Calculated properties

compound  symmetry  case  theory  remark  surface energy [J/m²]
MgHgS₂(101) slab  I4̄2d, tetragonal  -  r2SCAN+rVV10  -  0.7
epsilon-NbN  P63/mmc  (10-11) surface  r²SCAN  -  1.6
BaAl2O(BO3)2  R32  (0001) surface  r²SCAN  may be polar  2.2
Be₈GaSn₇As₁₆(102) slab  I4̄, tetragonal  -  r²SCAN  -  0.8
Zr₂Ta₃Ge₄(111) slab  Pnma, orthorhombic  -  r²SCAN  -  1.8
BaGa₂I₆(0001) slab  R3, rhombohedral  -  r2SCAN+rVV10  -  0.1
Rh₂Ge(001) slab  Pnma, orthorhombic  -  r²SCAN  -  1.9
LaNi₂Rh₃(112̄1) slab  P6/mmm, hexagonal  treated as non-magnetic  r²SCAN  -  1.9
Fe₄GaAl₃(112) slab  I4/mmm, tetragonal  -  r²SCAN  -  1.9
Zn₃P₂S₈(111) slab  P4̄n2, tetragonal  -  r²SCAN  -  0.3
HfTa₂N₄(001) slab  Cmcm, orthorhombic  -  r²SCAN  -  1.5
Ca4Ni4Ge3  Cmcm  (021) surface, no spin  r²SCAN  -  1.0
SiCCl₃F₃(001) slab  C2/m, monoclinic  -  r²SCAN  -  0.0
ZrNiBC  P4/nmm  (111) surface, no spin  r²SCAN  -  1.9
Mo₂O₅(120) slab  I4̄, tetragonal  -  r²SCAN  -  0.8
Ca₂Au₅Zn₅(010) slab  Pmmm, orthorhombic  -  r²SCAN  -  1.0
LaY₁₅Mo₁₆O₄₈(100) slab  Cm, monoclinic  -  r2SCAN+U  -  1.7
Rb₃Sn₄(110) slab  I4̄3m, cubic  -  r²SCAN  perhaps lowered by a distortion  0.0
BiAuO3  Pnma  (100) surface  r2SCAN+rVV10  -  0.4
CrZrTe₄(001) slab  P2/m, monoclinic  -  r2SCAN+rVV10  -  0.2
SrCa₃Ti₈F₄₀(100) slab  Cm, monoclinic  -  r²SCAN  -  0.2
Y₃Fe₂Ru₄(011) slab  P1̄, triclinic  -  r2SCAN+rVV10  -  2.2
CuScTe2  C2/m  (001) surface  r2SCAN+rVV10  -  0.3
Y₁₆Al₁₅SiO₄₈(111̄) slab  P1̄, triclinic  -  r²SCAN  -  1.4
α-Ti₃AlC₂(202̄1) slab  -  -  r²SCAN  -  2.2
Nd₂Au₅Zn₅(012) slab  Pmmm, orthorhombic  -  r²SCAN  -  1.1
Ag₂ZrTeO₆(011̄5) slab  R3̄, rhombohedral  -  r²SCAN  may be polar  1.2
Sr₂PdSn₆(203) slab  Cmce, orthorhombic  -  GGA-PBEsol  -  0.8
Pd₂AgAu(0001) slab  R3m, rhombohedral  -  r²SCAN  -  1.0
CuCdAlTe₃(221̄) slab  Cc, monoclinic  -  r²SCAN  -  0.4
LaPd₃Pt₂(303̄1) slab  P6/mmm, hexagonal  -  r²SCAN  -  1.5
Ni₇Si₃(112̄) slab  C2/m, monoclinic  treated as non-magnetic  r²SCAN  -  1.9